DFT results

## polar orthorhombic (Pca21) ZrO2 with La on 6.25% of the cation sites and Nb on 6.25% of the cation sites, (001) film at -2% biaxial strain, one quasi-random Zr28La2Nb2O64 cell
r2SCAN+rVV10 results
mean polar displacement of the anions from their fluorite sites: 0.294 Å